Calculated properties

cubic MoV3 (#225) | DFT-PBEsol | cell volume per atom: 13.5 Å³/atom
tetragonal AgAu2Zn (#123) | SOGGA | bulk modulus B_0: 152 GPa